Simulation summary

Q: What does r2SCAN+rVV10 give for WTeSe3I (space group P-1)?
A: The W 5d orbital occupancy per atom is 5.0, the Te 5s orbital occupancy per atom is 1.9, the DOS-weighted average of E − E_VBM over occupied Te 5s states is -11.02 eV, the Te 5p orbital occupancy per atom is 3.8, the DOS-weighted average of E − E_VBM over occupied Te 5p states is -3.12 eV and the Se 4p orbital occupancy per atom is 4.1.

Task: estimate the r2SCAN result for Tm2ReB6 (space group Pbam, #55).
Answer: average Bader charge of Tm 1.66 e, average Bader charge of Re 0.23 e and average Bader charge of B -0.59 e

Q: What does r2SCAN give for Ti2CrCu (space group P4/mmm, #123)?
A: The minimum Ti–Cr interatomic distance is 2.65 Å and the minimum Ti–Cu interatomic distance is 2.67 Å.

Task: estimate the r2SCAN result for LaYZnIn (space group F-43m, #216).
Answer: intraband plasma frequency 3.22 eV, v_F,rms 3.67 ×10⁵ m/s and product of resistivity and mean free path 19.8 ×10⁻¹⁶ Ω m²

Q: What does r2SCAN give for Y3Cu4Ag2 (space group C2/m, #12)?
A: The hyperbolic bandwidth is 0.00 eV and the average imaginary part of the interband relative permittivity (800–2500 nm) is 45.

Task: estimate the r2SCAN result for Na3Th(PO4)(P2O7) (space group P-1).
Answer: zz component of the Th electric-field-gradient tensor in its principal axis system 33.1 ×10²¹ V/m², EFG asymmetry (Th) 0.61, magnitude of the Th quadrupole coupling constant 2490 MHz and highest nuclear quadrupole resonance frequency of thorium 703 MHz

Task: estimate the r2SCAN shifted to the HSE06 gap result for γ-LiBO2.
Answer: ordinary refractive index at 589 nm 1.66 and refractive index along the c axis at 589 nm 1.67

Task: estimate the r2SCAN+rVV10 shifted to the HSE06 gap result for RbLiPtBr6 (space group P312, #149).
Answer: lowest photon energy with direct absorption coefficient α_dir ≥ 1 μm⁻¹ 2.86 eV, calculated offset of the absorption onset above the band gap 0.06 eV, lowest photon energy with direct absorption coefficient α_dir ≥ 10 μm⁻¹ 2.97 eV, direct optical absorption coefficient α at λ = 589 nm 0.00 per μm and ideal solar cell efficiency η (thickness L = 0.5 μm, direct absorption) 6.3 %